First-principles data

We ran r²SCAN+rVV10 on the reaction SiMe3(NMe2) → SiMe3* + NMe2* (dissociative adsorption) on bare bixbyite In2O3(111) (1.78 nm² cell) and found that its Bader partial charge of the reacting indium atom at the transition state is 1.91 e, its Bader partial charge of the reacting oxygen atom at the transition state is -1.45 e, its Bader partial charge of the reacting silicon atom at the transition state is 2.95 e and its Bader partial charge of the reacting nitrogen atom at the transition state is -1.20 e.

When the reaction C4H9S* + H* → BuSH at a full inhibitor layer of butanethiol (bound by BuSH + OH* → C4H9S* + H2O; 5.2 per nm²) on amorphous InGaZnO4 with 6.9 OH per nm² (1.16 nm² cell) is calculated with r²SCAN+rVV10 (remark: one patch of a glass that a learned potential made; the slab has a lower form), the atoms-in-molecules (AIM) charge of the reacting In atom at the transition state is 1.79 e, the atoms-in-molecules (AIM) charge of the reacting O atom at the transition state is -1.23 e, the atoms-in-molecules (AIM) charge of the reacting H atom at the transition state is 0.32 e and the atoms-in-molecules (AIM) charge of the reacting S atom at the transition state is -0.33 e.

When the reaction H* + H* → H2(g) (recombinative desorption) at an adatom and the nearest rest atom (N-H and In-H) on H-covered InN(0001)-2×2 with N adatoms (1.30 nm² cell) is calculated with r²SCAN+rVV10, the Bader partial charge of the reacting indium atom at the transition state is 1.43 e and the Bader partial charge of the reacting nitrogen atom at the transition state is -1.28 e.

We ran r²SCAN+rVV10 on the reaction PH2C(CH3)3(g) → PHC(CH3)3* + H* (dissociative adsorption; PHC(CH3)3 goes to the In atom and H to the P atom) at two bonded surface atoms (bare In and bare P) on bare InP(110) (1.47 nm² cell) (remark: charges from the smooth valence density) and found that its AIM charge of the reacting In atom in the transition structure is 0.88 e and its AIM charge of the reacting H atom in the transition structure is 0.02 e.